Simulation summary

| Formula | Symmetry | Functional | E_form [eV per atom] |
|---|---|---|---|
| Ag2 Ca1 Si2 | I4/mmm | r2SCAN | -0.3 |
| Rb2BaPt2(CN)8 | P4/mmm | r2SCAN | -0.3 |
| C4 Ta1 Zr3 | Pm-3m | r2SCAN | -0.9 |
| Bi2 K5 Sb2 | C2/m | r2SCAN | -0.5 |